Calculated properties

Sn5Ge7 (P3, trigonal), Bi-on-Sn substitution (Bi(Sn)) (next to 1 Ge and 3 Sn), 1 in 15
functional: DFT (r2SCAN)
near-Fermi-level density of states (DOS, window half-width ≈ 0.4 eV): 0.181 states/eV per atom

AuNi4Hf (F-43m, cubic), Li-on-Ni substitution (Li(Ni)), 1 in 16
functional: hybrid DFT (HSE06)
near-Fermi-level density of states (DOS, window half-width ≈ 0.4 eV): 0.403 states/eV per atom

SnCoTi4 (P4/mcc, tetragonal), Al-on-Sn substitution (Al(Sn)), 1 in 4
functional: hybrid DFT (HSE06)
near-Fermi-level density of states (DOS, window half-width ≈ 0.4 eV): 0.851 states/eV per atom

Sn3Ge7Si2 (P3m1, trigonal)
functional: DFT (PBEsol)
remark: doubtful
near-Fermi-level density of states (DOS, window half-width ≈ 0.4 eV): 0.197 states/eV per atom

VIr3 (Pm-3m)
functional: BEEF-vdW
near-Fermi-level density of states (DOS, window half-width ≈ 0.4 eV): 0.719 states/eV per atom

Al3NbTi2 (Cmmm, orthorhombic), In-on-Al substitution (In(Al)) (next to 4 Al, 2 Nb and 6 Ti), 1 in 18
functional: GAM
near-Fermi-level density of states (DOS, window half-width ≈ 0.4 eV): 0.700 states/eV per atom

NbHf4CN4 (Cm, monoclinic)
functional: hybrid DFT (HSE06)
near-Fermi-level density of states (DOS, window half-width ≈ 0.4 eV): 0.284 states/eV per atom

PdTe (palladium monotelluride) (R3m, rhombohedral), Bi-on-Te substitution (Bi(Te)), 6.67% Bi
functional: DFT (r2SCAN)
near-Fermi-level density of states (DOS, window half-width ≈ 0.4 eV): 0.424 states/eV per atom

Ba2In5Al3 (P-4m2)
functional: MVS
near-Fermi-level density of states (DOS, window half-width ≈ 0.4 eV): 0.236 states/eV per atom

Ir4La2GeAs3 (P-4m2, tetragonal)
functional: OFR2
near-Fermi-level density of states (DOS, window half-width ≈ 0.4 eV): 0.551 states/eV per atom

Al3FeTi3Si2 (P-62m, hexagonal), vanadium-on-Ti substitution, 11.1% V
functional: hybrid DFT (HSE06)
remark: doubtful: the average over energy may be far from the value at the Fermi level itself, and can even change the other way
near-Fermi-level density of states (DOS, window half-width ≈ 0.4 eV): 0.468 states/eV per atom

Rh4BaSi4 (I4/m, tetragonal), Ge-on-Si substitution (Ge(Si)), 1 in 12
functional: DFT (r2SCAN)
near-Fermi-level density of states (DOS, window half-width ≈ 0.4 eV): 0.327 states/eV per atom

double perovskite WFeLaNaO6
functional: hybrid DFT (HSE06)
near-Fermi-level density of states (DOS, window half-width ≈ 0.4 eV): 0.000 states/eV per atom
maximum local spin moment: 3.576 Bohr magnetons

Ru2Rh2Co (Immm)
functional: mBEEF
near-Fermi-level density of states (DOS, window half-width ≈ 0.4 eV): 0.991 states/eV per atom
spin polarization ratio near the Fermi energy: -3.70 %
maximum local spin moment: 1.631 Bohr magnetons

HfNb2Si2C5 (Cm)
functional: DFT (PBEsol)
near-Fermi-level density of states (DOS, window half-width ≈ 0.4 eV): 0.345 states/eV per atom

Ge6Si5C (Pm, monoclinic), Al-on-Si substitution (Al(Si)) (site 2 of 5), 1 in 10
functional: DFT-LDA
near-Fermi-level density of states (DOS, window half-width ≈ 0.4 eV): 0.149 states/eV per atom

CuGdGe (P63/mmc, hexagonal), Si-on-Ge substitution (Si(Ge)), 1 in 8
functional: DFT (PBEsol)
near-Fermi-level density of states (DOS, window half-width ≈ 0.4 eV): 0.448 states/eV per atom
spin polarization ratio near the Fermi energy: 4.23 %
total spin moment per cell: 56.35 Bohr magnetons
maximum local spin moment: 7.002 Bohr magnetons

RuNi3Al4 (Cmmm), Ir substituting for Ru, 1 in 4
functional: optPBE-vdW
near-Fermi-level density of states (DOS, window half-width ≈ 0.4 eV): 0.467 states/eV per atom

NbTaTi2C4 (Pmmm, orthorhombic), neutral Ta on the Ti site (Ta(Ti)), 32-atom cell
functional: OFR2
near-Fermi-level density of states (DOS, window half-width ≈ 0.4 eV): 0.289 states/eV per atom

PtVNb2 (P42/mmc, tetragonal)
functional: SOGGA11
near-Fermi-level density of states (DOS, window half-width ≈ 0.4 eV): 1.185 states/eV per atom
maximum local spin moment: 0.002 Bohr magnetons

Cu5Pt2Mn (Pbam, orthorhombic)
functional: BEEF-vdW
near-Fermi-level density of states (DOS, window half-width ≈ 0.4 eV): 0.335 states/eV per atom
maximum local spin moment: 3.761 Bohr magnetons

alpha-elemental tin, Zn substitutional (Zn(Sn)), 1 in 32
functional: hybrid DFT (HSE06)
remark: doubtful
near-Fermi-level density of states (DOS, window half-width ≈ 0.4 eV): 0.232 states/eV per atom

Bi2CuZr6 (P-62m, hexagonal)
functional: hybrid DFT (HSE06)
near-Fermi-level density of states (DOS, window half-width ≈ 0.4 eV): 0.584 states/eV per atom

Sr2TaNb4O9 (P4/mmm)
functional: DFT (PBEsol)
near-Fermi-level density of states (DOS, window half-width ≈ 0.4 eV): 0.212 states/eV per atom

Zn2CuPd9 (P4/mmm, tetragonal), Ga-on-Zn substitution (Ga(Zn)), 1 in 8
functional: r2SCAN+SOC
near-Fermi-level density of states (DOS, window half-width ≈ 0.4 eV): 0.802 states/eV per atom

PdVNb6 (I4/mmm, tetragonal)
functional: mBEEF
near-Fermi-level density of states (DOS, window half-width ≈ 0.4 eV): 1.021 states/eV per atom

1T-vanadium(IV) sulfide, Sn-on-S substitution (Sn(S)), 1 in 18
functional: DFT (r2SCAN)
near-Fermi-level density of states (DOS, window half-width ≈ 0.4 eV): 0.419 states/eV per atom
spin polarization ratio near the Fermi energy: 81.43 %
total spin moment per cell: 12.98 Bohr magnetons
maximum local spin moment: 1.439 Bohr magnetons

MoNb2Zr3N6 (P-6m2, hexagonal), neutral Mo on the Zr site (Mo(Zr)) (site 2 of 2), 48-atom cell
functional: HISS
near-Fermi-level density of states (DOS, window half-width ≈ 0.4 eV): 0.296 states/eV per atom

TaGe2 (tantalum digermanide) (P3212, trigonal), Bi-on-Ge substitution (Bi(Ge)), 1 in 18
functional: r2SCAN+SOC
near-Fermi-level density of states (DOS, window half-width ≈ 0.4 eV): 0.301 states/eV per atom

CoMn2O6, nanosheet
functional: DFT (r2SCAN)
remark: not the ground state
near-Fermi-level density of states (DOS, window half-width ≈ 0.4 eV): 0.076 states/eV per atom
spin polarization ratio near the Fermi energy: -35.36 %
maximum local spin moment: 2.691 Bohr magnetons

TiHf2Se3Te3 (P3m1, trigonal), P-on-Te substitution (P(Te)) (site 3 of 3), 1 in 12
functional: r2SCAN+D3(BJ)
near-Fermi-level density of states (DOS, window half-width ≈ 0.4 eV): 0.195 states/eV per atom

Pt2PdNi9 (P4/mmm), neutral Pd vacancy, 48-atom cell
functional: DFT (PBEsol)
near-Fermi-level density of states (DOS, window half-width ≈ 0.4 eV): 1.505 states/eV per atom
spin polarization ratio near the Fermi energy: -55.58 %
total spin moment per cell: 28.37 Bohr magnetons
maximum local spin moment: 0.745 Bohr magnetons